gaseous BCl2(NH3), name: amminedichloroboron by r2SCAN-D4//ωB97X-D3(BJ) (remark: not checked against measurements) -> ionization energy without geometry relaxation 6.94 eV, IE_ad 5.71 eV, electron affinity (vertical) 0.20 eV, adiabatic electron affinity (anion is a weakly bound complex of fragments) 0.25 eV, VDE (fragmented anion, loosely held together) 2.09 eV
gaseous PbMe4, name: tetramethyllead by r2SCAN-D4//ωB97X-D3(BJ) (remark: not checked against measurements) -> ionization energy without geometry relaxation 8.67 eV, IE_ad 7.89 eV
gaseous YCl2(OEt), name: dichloro(ethoxo)yttrium by ωB97M-V//ωB97X-D3(BJ) (remark: not checked against measurements) -> ionization energy without geometry relaxation 10.38 eV, IE_ad 9.52 eV, electron affinity (vertical) 0.82 eV, adiabatic electron affinity EA_ad 1.00 eV, E(neutral) − E(anion) at the anion's equilibrium geometry 1.19 eV
gaseous Ta(NtBu)Cl, name: (tert-butylimido)chlorotantalum by r2SCAN-D4//ωB97X-D3(BJ) (remark: not checked against measurements) -> ionization energy without geometry relaxation 7.00 eV, IE_ad 6.77 eV, electron affinity (vertical) 1.31 eV, adiabatic electron affinity EA_ad 1.46 eV, E(neutral) − E(anion) at the anion's equilibrium geometry 1.74 eV
gaseous Si(SiCl3), name: (trichlorosilyl)silicon by PBE0-D3(BJ)//ωB97X-D3(BJ) (remark: not checked against measurements) -> ionization energy without geometry relaxation 7.88 eV, adiabatic IP (cation undergoes rearrangement) 7.48 eV, electron affinity (vertical) 1.21 eV, adiabatic electron affinity EA_ad 2.46 eV, E(neutral) − E(anion) at the anion's equilibrium geometry 2.91 eV
gaseous PbMe2, name: dimethyllead by PBE0-D3(BJ)//ωB97X-D3(BJ) (remark: not checked against measurements) -> ionization energy without geometry relaxation 7.91 eV, IE_ad 7.60 eV, electron affinity (vertical) 0.58 eV, adiabatic electron affinity EA_ad 0.68 eV, E(neutral) − E(anion) at the anion's equilibrium geometry 0.69 eV
gaseous ClF3, name: chlorine trifluoride by r2SCAN-D4//ωB97X-D3(BJ) (remark: not checked against measurements) -> ionization energy without geometry relaxation 12.21 eV, IE_ad 12.08 eV, electron affinity (vertical) 1.11 eV, adiabatic electron affinity EA_ad 3.69 eV, E(neutral) − E(anion) at the anion's equilibrium geometry 5.12 eV
gaseous Hf(OMe)4(PH3), name: tetramethoxo(phosphine)hafnium by PBE0-D3(BJ)//ωB97X-D3(BJ) (remark: not checked against measurements) -> ionization energy without geometry relaxation 8.69 eV, adiabatic IP (cation undergoes rearrangement) 7.50 eV
gaseous WCl2Br3, name: tribromodichlorotungsten by PBE0-D3(BJ)//ωB97X-D3(BJ) (remark: not checked against measurements) -> ionization energy without geometry relaxation 8.42 eV, IE_ad 8.28 eV, electron affinity (vertical) 3.12 eV, adiabatic electron affinity EA_ad 3.41 eV, E(neutral) − E(anion) at the anion's equilibrium geometry 3.53 eV
gaseous TaOCl3, name: trichlorooxotantalum by B2GP-PLYP-D3(BJ)//ωB97X-D3(BJ) (remark: not checked against measurements) -> ionization energy without geometry relaxation 12.26 eV, IE_ad 11.57 eV, electron affinity (vertical) 1.05 eV, adiabatic electron affinity EA_ad 1.46 eV, E(neutral) − E(anion) at the anion's equilibrium geometry 2.02 eV
gaseous GaMe2(NMe3), name: dimethyl(trimethylamine)gallium by PBE0-D3(BJ)//ωB97X-D3(BJ) (remark: not checked against measurements) -> ionization energy without geometry relaxation 5.79 eV, IE_ad 4.71 eV, adiabatic electron affinity EA_ad 0.39 eV, E(neutral) − E(anion) at the anion's equilibrium geometry 0.85 eV
gaseous GeH(OMe)2, name: hydridodimethoxogermanium by CCSD(T)//ωB97X-D3(BJ) (remark: not checked against measurements) -> ionization energy without geometry relaxation 8.09 eV, IE_ad 6.96 eV, electron affinity (vertical) 1.24 eV, adiabatic electron affinity EA_ad 2.14 eV, E(neutral) − E(anion) at the anion's equilibrium geometry 2.82 eV